First-principles data

Ti6CuGa2 (P-62m) by DFT (r2SCAN) => magnitude of e²qQ/h at the Ga site 43.4 MHz, highest zero-field quadrupole resonance frequency of the Ga nuclei 21.7 MHz
Pd4Pt4Sb (I4/mmm) by DFT (r2SCAN) => ⟨V_Bader⟩(Pd) 14.5 Å3, ⟨V_Bader⟩(Pt) 16.6 Å3, ⟨V_Bader⟩(Sb) 15.3 Å3